Q: What does HSEsol give for TlIn18Sb5S36 (space group #6)?
A: The theoretical band gap including spin-orbit coupling is 1.15 eV, the theoretical density is 4.89 g/cm3 and the E_compound − E_competing phases is 50 meV atom⁻¹.

Task: estimate the DFT (r2SCAN) result for the (105) surface of SrPd2As2 (space group I4/mmm).
Answer: γ_surf 0.7 J/m^2

Task: estimate the DFT (r2SCAN) result for ordered Ta0.5Nb0.5Ru3 (space group #225).
Answer: heat of formation -0.2 eV atom⁻¹

Q: What does DFT (r2SCAN) give for a (03-1) slab of strontium lanthanum zirconium nitride (SrLa8Zr7N16) (space group #1)?
A: The γ_surf is 0.9 J/m^2.

Q: What does DFT (r2SCAN) give for scandium palladium germanide (Sc3Pd4Ge) (space group #229)?
A: The heat of formation is -0.7 eV atom⁻¹.

Task: estimate the DFT (r2SCAN) result for LiMgAl4V6O16 (space group R3m).
Answer: heat of formation -2.9 eV atom⁻¹

Q: What does DFT (r2SCAN) give for the (103) surface of Ba2CuInO3Te (space group P4/nmm)?
A: The γ_surf is 0.7 J/m^2.

Task: estimate the DFT (r2SCAN) result for Sc2ZrTlP2S2 (space group #166) (temperature: 800, phases: crystal).
Answer: DFT-MD volume of the crystalline solid at 800 K 21.70 Å^3/atom

Task: estimate the r2SCAN+rVV10 result for Li7O2F3 (space group #139).
Answer: theoretical density 1.98 g/cm3, E_compound − E_competing phases 211 meV atom⁻¹ and cohesion energy 4.03 eV atom⁻¹

Task: estimate the r2SCAN+rVV10 result for niobium digermanide (space group #180).
Answer: bulk modulus B 159 GPa

Task: estimate the DFT (r2SCAN) result for iridium silicide (Ir3Si5) (space group #14).
Answer: rigidity modulus 119 GPa and modulus of elasticity 298 GPa

Q: What does DFT (r2SCAN) give for scandium gallium telluride (Sc2GaTe) (space group #11)?
A: The heat of formation is -1.0 eV atom⁻¹.